Calculations on a Va_C[0] center in calcite calcium carbonate (30-atom supercell, referenced to the pure elements) with LDA (remark: doubtful: it includes the strain energy of another functional's geometry) yield a ΔE_f of 7.02 eV.
With PET-MAD-S 1.6 (machine-learned potential), we obtain for a Va_Ca[0] center (next to 12 Al and 4 Cu) in Ca-Cu-Al compound Ca2CuAl7 (space group P4mm) (40-atom supercell, referenced to the pure elements) a ΔE_f of 3.12 eV.
Calculations on a neutral Bi-on-Cu antisite in BiCu (space group P63/mmc) (32-atom cell, Bi-rich) with GGA-PBEsol (remark: doubtful: it includes the strain energy of another functional's geometry) yield a ΔE_f of 1.54 eV.
Calculations on a Va_C[0] center in Hf4CN3 (space group Pm-3m) (32-atom supercell, referenced to the pure elements) with PET-OMat-S (machine-learned potential) yield a ΔE_f of 1.91 eV.
Calculations on a neutral Al vacancy in Sc3AlN4 (space group Cmmm) (32-atom cell, from the pure elements) with GGA-PBE (remark: doubtful: it includes the strain energy of another functional's geometry) yield a ΔE_f of 7.46 eV.
With LAK, we obtain for a neutral Sc-on-Al antisite (site 1 of 2) in Sc5Al3N8 (space group Cmm2) (32-atom cell, from the pure elements) (remark: doubtful: it includes the strain energy of another functional's geometry) a ΔE_f of -1.22 eV.
Calculations on a Va_N[0] center (next to 3 Si) in ZrSi5N8 (space group I-4) (28-atom supercell, referenced to the pure elements) with vdW-DF-cx (remark: doubtful: it includes the strain energy of another functional's geometry) yield a ΔE_f of 5.16 eV.
Calculations on a Va_Zr[0] center in cubic BZO (40-atom supercell, referenced to the pure elements) with SevenNet-l3i5 (machine-learned potential) yield a ΔE_f of 15.57 eV.
Calculations on a Va_S[0] center (site 1 of 3) in Zn2SSe (space group Cm) (36-atom supercell, referenced to the pure elements) with SevenNet-0 (machine-learned potential) yield a ΔE_f of 3.63 eV.
Calculations on a neutral H interstitial in TiGeSi (space group Fdd2) (36-atom cell, from the pure elements) with PET-MAD-S 1.6 (machine-learned potential) yield a ΔE_f of 0.57 eV.
Calculations on a Va_N[0] center (next to 4 Sc and 2 Y) in YScN2 (yttrium scandium nitride) (space group Pmmn) (32-atom supercell, referenced to the pure elements) with GGA-PBE (remark: doubtful: it includes the strain energy of another functional's geometry) yield a ΔE_f of 3.36 eV.
With PET-OMat-S (machine-learned potential), we obtain for a Va_H[0] center (next to 1 Ca, 1 H and 2 Mg) in CaMg3H8 (calcium magnesium hydride) (space group Immm) (24-atom supercell, referenced to the pure elements) a ΔE_f of 1.37 eV.
With GGA-PBEsol, we obtain for a Va_N[0] center (next to 3 Ga and 3 Sc) in Sc2InGaN4 (scandium indium gallium nitride) (space group R-3m) (32-atom supercell, referenced to the pure elements) a ΔE_f of 3.20 eV.
With LDA, we obtain for a Va_Ge[0] center in Ge2CO2 (space group I-4m2) (25-atom supercell, referenced to the pure elements) (remark: doubtful: it includes the strain energy of another functional's geometry) a ΔE_f of 8.79 eV.
With MACE-MPA-0 (machine-learned potential), we obtain for a neutral Ti vacancy (next to 1 C and 5 N) in Ti4CN3 (space group Cmmm) (32-atom cell, from the pure elements) a ΔE_f of 4.41 eV.
With GGA-PBEsol, we obtain for a Ge_Te[0] center (site 2 of 2) in Ge7SeTe6 (space group R3) (28-atom supercell, referenced to the pure elements) (remark: doubtful) a ΔE_f of 0.99 eV.
With GGA-PBE, we obtain for a neutral Ge-on-Si antisite in Ge2Si (space group C2/m) (under +0.5% of biaxial strain in the (001) plane ({311} on the underlying cubic axes), 36-atom cell, Ge-rich) (remark: doubtful: it includes the strain energy of another functional's geometry) a ΔE_f of 0.18 eV.
Calculations on a Va_Ca[0] center in CaGa2Sb2 (calcium gallium antimonide) (space group R-3m) (35-atom supercell, referenced to the pure elements) with r²SCAN yield a ΔE_f of 2.61 eV.
With MACE-MPA-0 (machine-learned potential), we obtain for a Va_Al[0] center (site 3 of 3) in GaAl3O6 (gallium aluminum oxide) (space group R3) (40-atom supercell, referenced to the pure elements) a ΔE_f of 11.81 eV.
Calculations on a Se_i[0] center in chalcopyrite copper gallium selenide (32-atom supercell, referenced to the pure elements) with GGA-PBEsol yield a ΔE_f of 2.06 eV.
With GGA-PBEsol, we obtain for a neutral N-on-C antisite (site 2 of 2) in Nb2CN (space group Imma) (32-atom cell, from the pure elements) a ΔE_f of -1.25 eV.
Calculations on a Va_O[0] center in scheelite-type zirconium germanate (24-atom supercell, referenced to the pure elements) with MACE-MPA-0+D3(BJ) (machine-learned potential) yield a ΔE_f of 4.26 eV.
With LDA, we obtain for a Va_Zr[0] center in Ba2ZrSnO6 (barium zirconium tin oxide) (space group Fm-3m) (40-atom supercell, referenced to the pure elements) (remark: doubtful: it includes the strain energy of another functional's geometry) a ΔE_f of 17.49 eV.
With GGA-PBEsol, we obtain for a neutral Si vacancy (3-fold site) in GeSiC (space group P3m1) (24-atom cell, from the pure elements) (remark: doubtful) a ΔE_f of -1.31 eV.
With LDA, we obtain for a Va_W[0] center (next to 5 S and 1 Se) in W3S4Se2 (space group Cm) (27-atom supercell, referenced to the pure elements) (remark: doubtful: it includes the strain energy of another functional's geometry) a ΔE_f of 6.52 eV.
With GGA-PBE, we obtain for a neutral S vacancy in Janus PtSSe (space group P3m1) (27-atom cell, from the pure elements) (remark: doubtful: it includes the strain energy of another functional's geometry) a ΔE_f of 1.61 eV.
Calculations on an O_i[0] center in 2H-tantalum diselenide (24-atom cell, Ta-rich growth conditions) with r2SCAN+D3(BJ) yield a ΔE_f of -1.41 eV.
Calculations on a Va_Re[0] center in WReO6 (tungsten rhenium oxide) (space group P4/mmm) (32-atom supercell, referenced to the pure elements) with PW91 (remark: doubtful: it includes the strain energy of another functional's geometry) yield a ΔE_f of 12.44 eV.
Calculations on a Pb_Te[0] center in PbSnTe2 (lead tin telluride) (space group R-3m) (28-atom supercell, referenced to the pure elements) with GGA-PBEsol yield a ΔE_f of 1.74 eV.
Calculations on a neutral Pt vacancy in L12 Pt3Zn (space group Pm-3m) (32-atom cell, Pt-rich) with PET-MAD-S 1.6 (machine-learned potential) yield a ΔE_f of 1.52 eV.
With PBE+D3(BJ), we obtain for an Al_Ga[0] center in GaAl3N3P (space group P3m1) (32-atom supercell, referenced to the pure elements) (remark: doubtful: it includes the strain energy of another functional's geometry) a ΔE_f of -1.68 eV.
With r²SCAN, we obtain for an In_Sb[0] center (site 1 of 2) in In4PAsSb2 (space group R3m) (32-atom supercell, referenced to the pure elements) (remark: doubtful: it includes the strain energy of another functional's geometry) a ΔE_f of 1.13 eV.